DFT results

1. monoclinic Tl₆I₅Cl (space group C2/m): r2SCAN+rVV10 formation energy -0.78 eV/atom
2. tetragonal CrPd₃Pt₄ (space group I4/mmm): DFT-r2SCAN formation energy -0.18 eV/atom
3. monoclinic Rb₃LaEr₂Te₆ (space group C2/m): r2SCAN+rVV10 formation energy -1.66 eV/atom
4. LaMnAl4 (space group Cmcm): DFT-r2SCAN formation energy -0.33 eV/atom